Calculated properties

monoclinic hafnia, substitutional Na on the Hf site (Na_Hf), spin magnetic moments of 1 and 0 μB in charge states 0 and -1, respectively, metastable in charge state -1
functional: DFT (r2SCAN)
remark: one vibration describes it poorly; the host also self-traps holes; from an extrapolated curve; such barriers missed their lab check, and real ones can be far lower
classical activation energy for hole capture at charge -1, from the CC diagram: 0.03 eV
Eb (Marcus), hole capture, q = -1: 0.06 eV